Calculated properties

compound  system  theory  remark  result
the reaction CH3CH* → CH3* + CH* on Si-terminated PtSi(011) (axes b < a < c)  -  harmonic transition-state theory on RPBE//rev-vdW-DF2  -  lg(k_fwd/s⁻¹) at 200 °C -10.0; lg(k_fwd/s⁻¹) at 300 °C -6.0; lg(k_fwd/s⁻¹) at 400 °C -3.1
interstitial O2 molecule in amorphous In-Ga-Zn oxide (In:Ga:Zn = 1:3:2)  adjacent to a void, where the charge 0 state is a triplet O2 molecule with no metal bound to either O  r²SCAN  a learned potential made the glass; not checked against measurements, and a related check on crystals missed; one site in one model  effective U parameter (correlation energy) 0.56 eV